At the r2SCAN with semicore states level, an O atom (bonded to 3 Zn at 1.86 to 1.90 Å) in amorphous oxide of Ga and Zn in the atomic ratio 2:1 (pristine structure from quench run 3) (remark: such values missed their lab check; a learned potential made the glass) shows a quadrupole coupling C_Q of ¹⁷O of 5.51 MHz.

At the PBEsol ΔSCF on r2SCAN+rVV10 geometries level, a surface W atom (bonded to 10 W, and to N of the adsorbate; 0.2 Å above the adsorbate-free surface's top heavy atom; one of 3 alike) beside reacted Mo(NtBu)2(NMe2)2 (split into C10H24MoN3 (on W) and C2H6N (on W)) on uncovered (110) face of tungsten (coverage = 0.67/nm2) (remark: its lab check passed, but had no case like this; other products may be lower) shows a core-level W 4f7/2 binding energy (from the Fermi level, calibrated to one measured line) of 31.35 eV and a core-level W 4f7/2 binding-energy shift (relative to the substrate's own line) of -0.04 eV.

According to HISS, substitutional Cl on the O site in amorphous In-Zn-O (In:Zn = 2:1) (O site originally coordinated by two Zn (1.96, 2.04 Å) and two In (2.13, 2.20 Å), Fermi level at the CBM, relative to ½Cl2 and ½O2) (remark: a learned potential made the glass; not checked against measurements; one site in one model) has a formation energy (charge +1) of 1.66 eV.

According to optB86b-vdW, a bilayer of MoSSe (Se-Mo-S from the bottom) on MoSSe (S-Mo-Se from the bottom) in AbA BcB stacking (under a vertical pressure of 4 GPa, sites lettered from the bottom, anions in capitals) (remark: not checked against measurements; sensitive to the choice of valence shells) has an interlayer spacing between the facing atomic planes of 2.875 Å.

At the r2SCAN+rVV10 level, the reaction O-H* + Ta(NMe2)5 → O-Ta(NMe2)4* + HNMe2 (first ligand exchange) on hydroxylated monoclinic HfO2(001) with 7.6 bridging OH/nm² (surface cell area 1.06 nm²) (remark: crowded by its periodic images) shows a zero-point correction to the activation barrier (from the adsorbed state) of -0.06 eV and a zero-point correction to the transition-state energy (relative to the separated reactants) of -0.06 eV.

At the RPBE ΔSCF on r2SCAN+rVV10 geometries level, an O atom (bonded to C and Si, and to Si of the surface) of intact adsorbed Si(OEt)4 on clean (010) face of orthorhombic NiSi (Pnma, shortest axis b) (coverage = 0.44/nm2) (remark: not checked against measurements; the thin slab distorts; the surface is metastable, as it has a lower form) shows a core-level O 1s binding-energy shift (relative to O bonded to C and Si in gaseous Si(OEt)4, after adding the adsorbate-free surface's work function) of 1.00 eV.

At the rev-vdW-DF2 level, crystalline Al2(NiPr2)2H4 (C2/c molecular crystal with 2 formula units in the primitive unit cell) (remark: this method missed its lab check on differences between like compounds; melting and decomposition are ignored; this method overstates metal-organics' vapor pressures, on average over tenfold; this functional's sublimation energies depend on the pseudopotentials) shows a log10 of the vapor pressure in Pa (125 °C) of 0.5.

At the r2SCAN+rVV10//rev-vdW-DF2 level, Rh(acac)(cod) adsorbed on Rh(211) precovered with 5.6 Al per nm² (1.78 nm² cell, acac: acetylacetonate, cod: 1,5-cyclooctadiene) (remark: the same calculation in rev-vdW-DF2 missed its lab check on clean surfaces; it may split as it lands; the clean surface was searched harder than the layer; the slab's lower magnetic state isn't used) shows a change in adsorption energy from the clean surface (positive if weaker) of 0.50 eV.

At the hybrid DFT (HSE06) level, C on N's site next to a vacancy of N in h-BN (space group P63/mmc) (at the measured lattice, charge +1, spin 1/2, about Cs symmetry, nucleus: N with 3 B at 1.44 to 1.45 Å, 2.58 Å from the atom with the most spin) shows a principal ¹⁴N hyperfine value (smallest in size) of -0.34 MHz, a principal ¹⁴N hyperfine value (middle in size) of -0.86 MHz, a principal ¹⁴N hyperfine value (largest in size) of 3.34 MHz and a core-polarization part of the isotropic ¹⁴N hyperfine coupling of -1.36 MHz.

According to RPBE//rev-vdW-DF2, the decomposition of adsorbed Al(N(CH3)2)Cl2 to surface-bound Al(N(CH3)2)Cl and one Cl adatom on the Al-terminated (100) surface of NiAl (remark: this method puts whole depositions too far uphill) has a reaction energy (each species adsorbed separately) of -0.23 eV.

According to binary-encounter-Bethe (BEB) theory on G0W0 levels//ωB97X-D3(BJ), gaseous BClI2 (name: chlorodiiodoborane) (remark: not checked against measurements) has an electron energy at the peak of the ionization cross section of 58 eV.

According to optB88-vdW//rev-vdW-DF2, adsorbed AlH3(N(CH3)3) on Ru(0001) bearing 9.8 preadsorbed O per nm² (1.02 nm² surface supercell) (remark: the same calculation in rev-vdW-DF2 missed its lab check on clean surfaces; it may split as it lands) has an adsorption energy (negative if bound) of -3.52 eV and a change in adsorption energy from the clean surface (positive if weaker) of 0.45 eV.

At the ωB97M-V without VV10//ωB97X-D3(BJ) level, gaseous Cu(nacnac)(SMe2) (name: (dimethyl sulfide)(N,N'-dimethyl-2,4-pentanediiminato)copper) (remark: not checked against measurements) shows a mean static electronic polarizability of 27.4 Å³.

According to LDA on PBEsol geometries, random substitution of tantalum by germanium in Ta (space group Im-3m) (defect-to-lattice-site ratio 6.0:100) has a density of states at the Fermi level of 1.1 states/(eV atom).

At the LAK on r2SCAN geometries level, a Zn atom (bonded to 4 O; 2.84 Å from the defect) at interstitial H (charge -1; as H on metal; nearest metals Zn at 1.6 Å, Zn at 1.7 Å, Zn at 2.8 Å, Zn at 2.8 Å and Ga at 2.9 Å) in amorphous In-Ga-Zn oxide (In:Ga:Zn = 1:3:6) (remark: such values missed their lab check; a learned potential made the glass; usually not the lowest form at this charge; includes a lasting rearrangement of the glass) shows a quadrupole coupling C_Q of ⁶⁷Zn of 13.8 MHz.

At the r2SCAN molecular dynamics level, a recoiling In atom in InGaAs2 (CuAu-ordered zinc blende structure, bonded to 4 As, 144-atom cell at 0 K, kicked along [0.59 -0.24 1], 47° from pointing at a bonded neighbour, on a line that passes 1.1 Å from the As atom 4.7 Å ahead, one trajectory after a recoil of 13.1 eV) shows a closest Ga-In approach in the cell of 2.42 Å and a closest In-In approach in the cell of 3.11 Å.